Calculated properties

crystal; system; functional; remark; energy with respect to the energetically favoured geometry of site symmetry 3m [eV]; ⟨dNN⟩ around Mg [Å]; min. NN distance of Mg [Å]; max. Mg NN distance [Å]; Mg off-center displacement [Å]; net magnetisation per impurity atom [μ_B]
Mg-doped 4H-SiC (P6₃mc, 3.0×10²¹ cm⁻³, 6.25% of Si sites substituted); periodic array of neutral dopants, site beside 4 C (quasi-cubic), at the undoped r2SCAN lattice, a competing form, moved to the site beside 4 C (hexagonal), site symmetry 3m; r²SCAN; not checked against measurements; 0.08; 2.080; 2.063; 2.086; 0.02; 1.99